First-principles data

Q: What does PBEsol on r2SCAN+rVV10 geometries give for a free-standing (101) slab of tetragonal (P42/nmc) HfO2 with 6 cation layers (3.6 × 3.6 × 5.2 Å cell setting, bare surfaces, 1 Hf replaced by Ca in the topmost cation layer and 1 O removed from the slab per 45 Å² cell) (remark: not checked against measurements; includes the doped film's leaving its phase)?
A: The solution energy (taking up rock-salt CaO and giving off monoclinic HfO2) is -2.277 eV per Ca and the ΔE_vac(doped) − ΔE_vac(undoped) with ΔE_vac taken as dopant-side face minus far face is 1.42 eV.